| Crystal | Space group | Case | Method | Remark | Strain averaged over the two transverse directions [%] |
|---|---|---|---|---|---|
| MoS2Te2W | P-6m2 | -1.5% uniaxial strain along [1-100] | rVV10 | - | 0.316 |
| wurtzite AlN | - | -0.5% uniaxial strain along [0001] | PBEsol | - | 0.105 |
| Al2GaSb3 | I-4m2 | -1% uniaxial strain along [001] | PBEsol | - | 0.335 |
| Sc4YN5 | I4/mmm | +0.5% uniaxial strain along [001] | PBEsol | - | -0.098 |
| BiFe2O6Ti | R3 | -2.4% uniaxial strain along [0001] | PBEsol | - | 0.694 |
| Al3AsP2 | P3m1 | +0.75% uniaxial strain along [1-100] | PBE | - | -0.181 |
| 8H-SZn | P6_3mc | +2% uniaxial strain along [0001] | r2SCAN | - | -0.470 |
| Ba2CoCuO6 | P-3m1 | -1.5% uniaxial strain along [0001] | PBEsol | doubtful | 0.291 |
| CoFeNi | P3m1 | -1% uniaxial strain along [0001] | PBEsol | - | 0.249 |
| Bi3In5 | I4/mcm | -3% uniaxial strain along [110] | LDA | - | 1.375 |
| Co6MgP4 | P-6m2 | +2% uniaxial strain along [0001] | r2SCAN | - | -0.597 |
| Sc2O3 | R3m | -2.4% uniaxial strain along [11-20] | PBEsol | - | 0.957 |
| LuY2Ni3Sb3 | P3m1 | +2% uniaxial strain along [11-20] | PBE | - | -0.486 |
| AgCoCu2 | Pmm2 | +0.8% uniaxial strain along [001] | PBEsol | doubtful | -0.249 |
| CSiTaV | R3m | -2% uniaxial strain along [0001] | PBE | - | 0.770 |
| HfTi2V2N5 | R-3m | +0.8% uniaxial strain along [0001] | r2SCAN | - | -0.242 |